First-principles data

Task: estimate the rev-vdW-DF2 result for AlH(CH3)2* dissociation to AlH(CH3)* + CH3* on Ni-precovered NiAl(110) (Al/Ni termination, 22.4 Ni adatoms nm⁻²) (0.94 nm² surface supercell) (remark: this method puts whole depositions too far uphill; the surface itself rearranges; the program warned about an electronic state; the layer rearranges into a higher form than its reference, and a lower one may exist; an adsorbed state may be short-lived; it may split as it lands; the layer rearranges into a lower form than its reference).
Answer: ΔEr (each adsorbed species calculated separately) -0.17 eV

Task: estimate the r2SCAN+rVV10//rev-vdW-DF2 result for the decomposition of adsorbed SiH2Cl2 to adsorbed SiH2Cl and adsorbed Cl on silicon-terminated tetragonal WSi2(112) with 14.5 extra silicon atoms preadsorbed per square nanometer (1.24 nm² surface supercell) (remark: not checked against measurements; the surface itself rearranges; the layer rearranges into a lower form than its reference; an adsorbed state may be short-lived; the search may have missed a lower arrangement of the layer).
Answer: ΔEr (each adsorbed species calculated separately) -1.31 eV

Task: estimate the r2SCAN+rVV10 result for the reaction O-H* + Ti(NEtMe)4 → O-Ti(NEtMe)3* + HNEtMe (first ligand exchange) on hydroxylated anatase TiO2(001) surface with a terminal OH density of 4.7 nm⁻² (surface cell area 1.28 nm²) (remark: not checked against measurements).
Answer: reaction energy with both reactants and products at infinite separation -1.70 eV, overall reaction energy at the best site found, separated reactants to separated products -1.79 eV, product-complex energy relative to the separated reactants (products adsorbed, not yet desorbed) -1.88 eV and desorption energy E_des (gaseous product) 0.18 eV

Q: What does r2SCAN+rVV10 give for the etch step (*Ge)GeF3 + F(g) → *Ge• + GeF4(g) (F• breaking the last Ge-Ge back bond; once the site has reacted with 2 F2) on Ge(110) with one F on each top Ge atom (surface unit cell of 1.36 nm²) (remark: not checked against measurements; other bonds change too)?
A: The energy of the separated products relative to the separated reactants is -3.17 eV, the final-state energy before desorption, relative to the separated reactants is -3.78 eV and the desorption energy of the product molecule is 0.61 eV.

Q: What does optB88-vdW//rev-vdW-DF2 give for the Co(CO)* ⟶ Co* + CO* dissociation on the Si-terminated (111) facet of CoSi2 (remark: this method puts whole depositions too far uphill)?
A: The ΔEr (each adsorbed species calculated separately) is 0.54 eV.

Task: estimate the RPBE//rev-vdW-DF2 result for the reaction of adsorbed N2H4 with adsorbed I to form adsorbed NH2NH and HI on the N-terminated (10-11) surface of ε-TaN (remark: not checked against measurements).
Answer: ΔEr (each adsorbed species calculated separately) 1.16 eV

Q: What does rev-vdW-DF2 give for the reaction Ru(Me-amd)2(CO)2* → Ru(CH3NC(CH3)NCH2)(Me-amd)(CO)2* + H* on Ru(0001) precovered with 12.6 Si per nm² (1.59 nm² cell, Me-amd: N,N'-dimethylacetamidinate) (remark: this method puts whole depositions too far uphill; the surface itself rearranges; an adsorbed state may be short-lived; the layer rearranges into a higher form than its reference, and a lower one may exist; the layer has a lower arrangement that the search missed; the search may have missed a lower arrangement of the layer)?
A: The ΔEr (each adsorbed species calculated separately) is -2.60 eV.

Task: estimate the HSE06-D3(BJ)//r2SCAN+rVV10 result for the ligand transfer F* + Si(CH3)4 → CH3* + SiF(CH3)3, which hands CH3 to the added Ga atom (originally bonded to 6 F) on GaF3(01-12) with one added GaF3 unit (surface unit cell of 2.01 nm²) (remark: not checked against measurements; a surface atom is also pulled from its site).
Answer: final-state energy before desorption, relative to the separated reactants -2.17 eV

Q: What does optB88-vdW//rev-vdW-DF2 give for the reaction CH* → C* + H* on Al-terminated γ-TiAl(110) precovered with 15.3 Al per nm² (1.37 nm² cell) (remark: not checked against measurements)?
A: The ΔEr (each adsorbed species calculated separately) is -0.24 eV.

Task: estimate the rev-vdW-DF2 result for the loss of one H atom from adsorbed CH3 to the Si/Ti-terminated Ti5Si3(0001) surface, leaving CH2* and H* (remark: not checked against measurements; the program warned about an electronic state).
Answer: ΔEr (each adsorbed species calculated separately) -0.64 eV

Q: What does HSE06-D3(BJ)//r2SCAN+rVV10 give for the etch step (*O)3SiF + CH3F(g) → (*O)2SiF2 + *OCH3 (CH3F breaking the Si-O back bond) on amorphous SiO2 surface with 4.1 fluorine atoms per square nanometer (central Si with r(Si–F) = 1.56 Å and r(Si–O) = 1.61, 1.62, 1.64 Å before reaction, scissile bond 1.61 Å, A_cell = 1.45 nm²) (remark: not checked against measurements; one patch of a glass that a learned potential made; one site of one small amorphous model; other bonds change too; the surface is metastable, as it has a lower form)?
A: The reaction energy ΔEr (product relative to isolated reactants) is 0.73 eV.

Q: What does RPBE//rev-vdW-DF2 give for the reaction cyclo[C(CH3)CH2CH2CH2CH2]* → cyclo[C(CH3)CH2CH2CH2CH]* + H* on Si-terminated HfSi(210) (axes b < c < a) (remark: not checked against measurements)?
A: The ΔEr (each adsorbed species calculated separately) is -0.11 eV.